Simulation summary

| Formula | Space group | Case | Functional | Remark | Result |
|---|---|---|---|---|---|
| β-NaFeO2-type LiGaSe2 | - | bromine-for-selenium substitution (Br_Se) (site 1 of 2), 1 out of 16 | revTPSS | - | net spin moment of the cell 1 μB; largest spin moment on one atom 0.262 μB |
| CuPt-type In0.5Al0.5P(11-20) surface | - | slab thickness = 8.1 Å | r²SCAN | doubtful: it includes the strain energy of another functional's geometry | surface energy 0.8 J/m² |
| Ni3RuSi8 | Pm-3m, #221 | - | GGA-PBE | - | density 5.026 g/cm³; mean distance to the nearest neighbour 2.369 Å; lattice constant a 5.494 Å; mean distance from Ni to its 8 nearest neighbours 2.365 Å; mean distance from Ru to its 8 nearest neighbours 2.423 Å |
| ScNbO4 | I41/a | (001) surface, 10.6 Å film | MACE-MPA-0 (machine-learned potential) | - | surface energy 0.4 J/m² |
| ZrTaC2 | P4/mmm, #123 | molybdenum-for-tantalum substitution (Mo_Ta), -1.6% biaxial strain in the (001) plane, 1/8 doping | GGA-PBE | - | density of states within about 0.4 eV of the Fermi level 0.262 states/eV per atom |
| chalcopyrite AgInSe2(110) surface | I-42d, #122 | slab thickness = 6.4 Å | PET-OMat-S (machine-learned potential) | - | surface energy 0.3 J/m² |
| BiSb5Te9 | Cm, #8 | sheet, 1-layer | HSEsol | - | calculated band gap 1.0 eV |
| MgCd3S2Se2(010) surface | Cm, #8 | slab thickness = 10.5 Å | PET-MAD-S 1.6 (machine-learned potential) | - | surface energy 0.5 J/m² |